Simulation summary

According to r2SCAN+rVV10, HfC2O5 [P-1] (ISPIN = 1) has a V/N of 12 Å^3/atom. At the r2SCAN level, Mg7B [P-3m1] shows a density of 1.88 g/cc, a formation energy with respect to competing phases of 8 meV/atom, a cohesive energy (E_coh) of 2.30 eV atom⁻¹ and a density of states at the Fermi energy of 0.30 per eV per atom.